- formation of Rh(PF3)2 and SiCl4 from RhCl(PF3)2 and SiCl3 via gas-phase abstraction: PBE0-D3(BJ)//ωB97X-D3(BJ) (remark: the same calculation in ωB97M-V missed its lab check on transition metals' reaction enthalpies) enthalpy of reaction at 298 K -93.0 kJ/mol
- gas-phase reaction VCl4 + HF → VFCl3 + HCl: r²SCAN-D4//PBE0-D3(BJ) (remark: not checked against measurements) reaction enthalpy at 298 K -13.6 kJ/mol
- gas-phase oxidative addition Mo(CH2CHCH2)Cp(CO) + H2O → MoH(CH2CHCH2)Cp(OH)(CO): PW6B95-D3(BJ)//ωB97X-D3(BJ) (remark: the same calculation in ωB97M-V missed its lab check on transition metals' reaction enthalpies) enthalpy of reaction at 298 K -37.6 kJ/mol
- ligand-exchange pathway from InF3 + Al(CH3)3 to In(CH3)F2 + Al(CH3)2F in the gas phase: ωB97M-V//ωB97X-D3(BJ) (remark: not checked against measurements) enthalpy of reaction at 298 K -168.1 kJ/mol, reaction Gibbs free energy (T = 100 °C, p = 1 bar) -175.3 kJ/mol, reaction Gibbs free energy (T = 200 °C, p = 1 bar) -177.1 kJ/mol, reaction Gibbs free energy (T = 300 °C, p = 1 bar) -178.8 kJ/mol, reaction Gibbs free energy (T = 400 °C, p = 1 bar) -180.4 kJ/mol
- gas-phase abstraction Cu(iPr-amd) + CH3 → Cu(CH3CH(CH2)NC(CH3)NCH(CH3)CH3) + CH4, iPr-amd: N,N'-diisopropylacetamidinate: PW6B95-D3(BJ)//ωB97X-D3(BJ) (remark: the same calculation in ωB97M-V missed its lab check on transition metals' reaction enthalpies) enthalpy of reaction at 298 K -54.4 kJ/mol
- the gas-phase reaction Ti(C5Me5)(OiPr)3 → Ti(C5Me5)(OH)(OiPr)2 + propene: r²SCAN-D4//PBE0-D3(BJ) (remark: not checked against measurements) reaction enthalpy at 298 K 78.3 kJ/mol
- gas-phase reaction BiH3 + H2O → BiH2(OH) + H2: PBE0-D3(BJ) (remark: not checked against measurements) reaction enthalpy at 298 K 30.9 kJ/mol, ΔS_rxn at 298 K and 1 bar -15 J/(mol K)
- gas-phase reaction CH3C(NH)NH2 → CH3CN + NH3: rev-vdW-DF2//PBE0-D3(BJ) (remark: not checked against measurements) reaction enthalpy at 298 K 46.5 kJ/mol
- gas-phase reaction IrF6 + HCOOH → Ir(HCOO)F5 + HF: PW6B95-D3(BJ)//ωB97X-D3(BJ) (remark: the same calculation in ωB97M-V missed its lab check on transition metals' reaction enthalpies; strong spin-orbit coupling is left out) enthalpy of reaction at 298 K 32.4 kJ/mol
- addition reaction MoO2Br2 + BH3 → MoH(O)(BH2O)Br2 in the gas phase: PW6B95-D3(BJ)//ωB97X-D3(BJ) (remark: not checked against measurements) enthalpy of reaction at 298 K -95.3 kJ/mol
- abstraction reaction WOF4 + H → WOF3 + HF in the gas phase: ωB97M-V//ωB97X-D3(BJ) (remark: this method missed its lab check on transition metals' reaction enthalpies; strong spin-orbit coupling is left out) enthalpy of reaction at 298 K -32.1 kJ/mol, reaction Gibbs free energy (T = 100 °C, p = 1 bar) -57.5 kJ/mol, reaction Gibbs free energy (T = 200 °C, p = 1 bar) -63.7 kJ/mol, reaction Gibbs free energy (T = 300 °C, p = 1 bar) -69.6 kJ/mol, reaction Gibbs free energy (T = 400 °C, p = 1 bar) -75.2 kJ/mol
- gas-phase reaction TeH(NEtMe) → Te + HNEtMe: CCSD(T)//PBE0-D3(BJ) (remark: not checked against measurements; spin-orbit coupling is treated only roughly) reaction enthalpy at 298 K 53.9 kJ/mol
- gas-phase reaction RuH2(PF3)4 → Ru(PF3)4 + H2: PBE0-D3(BJ) (remark: not checked against measurements) reaction enthalpy at 298 K 155.8 kJ/mol, ΔS_rxn (298 K, 1 bar) 112 J/(mol K)
- gas-phase reaction Rh(MeCp)(cod) + NH3 → Rh(NH2)(cod) + MeCpH, cod: 1,5-cyclooctadiene: r²SCAN-D4//PBE0-D3(BJ) (remark: not checked against measurements) reaction enthalpy at 298 K 199.6 kJ/mol
- abstraction reaction RuF5 + H → RuF4 + HF in the gas phase: PBE0-D3(BJ)//ωB97X-D3(BJ) (remark: the same calculation in ωB97M-V missed its lab check on transition metals' reaction enthalpies) enthalpy of reaction at 298 K -304.2 kJ/mol
- the gas-phase oxidative addition PtCl2(CO) + HCl → PtHCl3(CO): r²SCAN-D4//ωB97X-D3(BJ) (remark: the same calculation in ωB97M-V missed its lab check on transition metals' reaction enthalpies) enthalpy of reaction at 298 K -13.6 kJ/mol
- gas-phase reaction SiF3(NEtMe) → SiHF3 + MeN=CHMe: PBE0-D3(BJ) (remark: not checked against measurements) reaction enthalpy at 298 K 156.0 kJ/mol, ΔS_rxn at 298 K and 1 bar 161 J/(mol K)
- the gas-phase reaction GaH3 + H2S → GaH2(SH) + H2: PBE0-D3(BJ) (remark: not checked against measurements) reaction enthalpy at 298 K -85.8 kJ/mol, ΔS_rxn at 298 K and 1 bar -16 J/(mol K)
- the gas-phase reaction GeF4 + NH3 → GeF3(NH2) + HF: ωB97M(2)//PBE0-D3(BJ) (remark: not checked against measurements) reaction enthalpy at 298 K 19.9 kJ/mol
- gas-phase reaction Hf(NEtMe)4 + NH3 → Hf(NH2)(NEtMe)3 + HNEtMe: PBE0-D3(BJ) (remark: not checked against measurements) reaction enthalpy at 298 K 4.9 kJ/mol, ΔS_rxn at 298 K and 1 bar 48 J/(mol K)
- gas-phase reaction iPr-dad → CH3CH(CH3)NCHCHNCHCH3 + CH3, iPr-dad: 1,4-diisopropyl-1,4-diazabutadiene: PBE0-D3(BJ) reaction enthalpy at 298 K 274.2 kJ/mol, ΔS_rxn (298 K, 1 bar) 181 J/(mol K)
- gas-phase reaction Al(CH3CH(CH3)O)Cl2 → Al(CH3CH(CH2)O)Cl + HCl: r²SCAN+rVV10//PBE0-D3(BJ) (remark: not checked against measurements) reaction enthalpy at 298 K 249.5 kJ/mol
- the gas-phase reaction VCp2 + NH3 → VCp(NH2) + CpH: ωB97M(2)//PBE0-D3(BJ) (remark: not checked against measurements) reaction enthalpy at 298 K 201.3 kJ/mol
- gas-phase reaction CH2CHOH → CH2CHO + H: RPBE//PBE0-D3(BJ) (remark: not checked against measurements) reaction enthalpy at 298 K 323.1 kJ/mol